Computed values

sX-LDA gives InN (space group R3m, rhombohedral) a calculated energy band gap of 0.17 eV. When InN (wurtzite, P63mc) is measured, the band gap is 0.7 eV (298 K, approximate).
DFT-r2SCAN gives FePt₂Ni (space group P4/mmm, tetragonal) (-2.25% axial strain along [001] at fixed cross-section) a calculated energy band gap of 0.00 eV.
DFT-HSE06 gives Cd4SbAsBr2 (space group I-4) (on the lattice of Cd4SbAsI2) a calculated energy band gap of 1.19 eV.
TPSS predicts that Zr₃IrCoNiAl₃ (space group P6̄, hexagonal) has a calculated energy band gap of 0.00 eV.
DD-r2SCANH predicts that w-BAs has a calculated energy band gap of 1.85 eV. As measured, BAs (zincblende, F-43m) has a band gap of 1.82 eV.
rVV10 predicts that BCl (space group P4₂/nmc, tetragonal) has a calculated energy band gap of 2.92 eV.
DFT-r2SCAN predicts that PbTiO3 (space group R3m) (on the lattice of PbHfO3) has a calculated energy band gap of 3.12 eV.
AK13 gives Mg2C (space group Fm-3m) a calculated energy band gap of 1.22 eV.
HSE06+D3(BJ) gives α-Bi₂SeO₅ a calculated energy band gap of 4.11 eV.
DFT-HSE06 gives TaNbWMo (space group I4/mmm) (-1% biaxial strain in the (001) plane) a calculated energy band gap of 0.00 eV.
DFT-PBEsol predicts that ZrPt₆Si₄ (space group P6̄m2, hexagonal) (in the ZrNi₆Si₄ lattice) has a calculated energy band gap of 0.00 eV.
HISS gives NbMo₄Pt₂Al (space group P4̄m2, tetragonal) (in the NbMo₄Pt₂Cu lattice) a calculated energy band gap of 0.00 eV.